compound & space group & case & method & result \\
\hline
SrRuPF & P4/nmm, #129 & - & rev-vdW-DF2 & density of states within about 0.2 eV of the Fermi energy 0.290 states/eV per atom \\
Ni5Ge (010) surface & Cmmm, #65 & 10.4 Å thick film & r2SCAN & density of states within about 0.2 eV of the Fermi energy 0.899 states/eV per atom; spin polarization near the Fermi level -58.42 %; maximum site-projected spin moment 0.418 μB \\
FeNi6 (10-11) surface & R-3, #148 & 12.3 Å thick film & r²SCAN+rVV10 & density of states within about 0.2 eV of the Fermi energy 0.987 states/eV per atom; spin polarization near the Fermi level -69.47 %; maximum site-projected spin moment 3.146 μB \\
Zr3NbCu2 & P4/mmm, #123 & - & HSE06 & density of states within about 0.2 eV of the Fermi energy 1.035 states/eV per atom \\
Nb4AlSiC2 (11-20) surface & P-6m2, #187 & 7.8 Å thick film & r2SCAN & density of states within about 0.2 eV of the Fermi energy 0.552 states/eV per atom \\
FePt5Zn4 & P4/mmm & (110) surface, 4.0 Å film & HISS & density of states within about 0.2 eV of the Fermi energy 0.273 states/eV per atom; spin polarization near the Fermi level -14.96 %; maximum site-projected spin moment 3.571 μB \\
UPt & Cmcm & - & LDA & density of states within about 0.2 eV of the Fermi energy 2.423 states/eV per atom; Fermi velocity averaged over the Fermi surface 1.215 10⁵ m/s; spin polarization near the Fermi level 18.49 % \\
Ca3Mg4Sc (110) surface & P4/mmm, #123 & 10.7 Å thick film & r²SCAN+D3(BJ) & density of states within about 0.2 eV of the Fermi energy 0.926 states/eV per atom \\
MgLaPd (10-10) surface & P-62m, #189 & 19.8 Å thick film & r2SCAN & density of states within about 0.2 eV of the Fermi energy 0.798 states/eV per atom \\
MoCo3Al2 (110) surface & P4/mmm, #123 & 3.9 Å thick film & PBEsol+SOC & density of states within about 0.2 eV of the Fermi energy 1.220 states/eV per atom; maximum absolute m_orb over all atomic sites 0.098 μB \\
Ca3ZnAl3Ge2 (10-10) surface & P-62m, #189 & 18.1 Å thick film & r2SCAN & density of states within about 0.2 eV of the Fermi energy 0.314 states/eV per atom \\
ZrNi2In5 (100) surface & I4/mmm, #139 & 8.6 Å thick film & PBEsol & density of states within about 0.2 eV of the Fermi energy 0.648 states/eV per atom \\